Calculated properties

r²SCAN gives a neutral Sn-site vacancy (V_{Sn}) (site 3 of 3) in ordered Sn₀.₃₇₅Ge₀.₆₂₅ (#156) (32-atom supercell, Sn-rich conditions) (remark: doubtful: it includes the strain energy of another functional's geometry) a formation energy of 2.63 eV. SevenNet-l3i5 (machine-learned potential) predicts that MgLi₂In (#139) has a volume of 18.9 Å³/atom. PBEsol predicts that a (1 1 0) slab of CoNi₂Al₃ (#123) (film thickness 8.0 Å) has a mean distance to the nearest neighbour of 2.424 Å, a distance between the film's outermost nuclei of 6.194 Å and a shortest distance between two atoms of 2.380 Å. LDA gives a Ge dopant on a Ga site (Ge_{Ga}) in GaAl₅N₆ (#146) (1/4 substitution) a calculated widest gap near the Fermi level of 3.166 eV and a calculated gap between filled and empty levels of 0.000 eV.